Calculated properties

We ran r²SCAN on monoclinic Na2AgZrO4 (C2/m) and found that its calculated energy gap is 0.51 eV.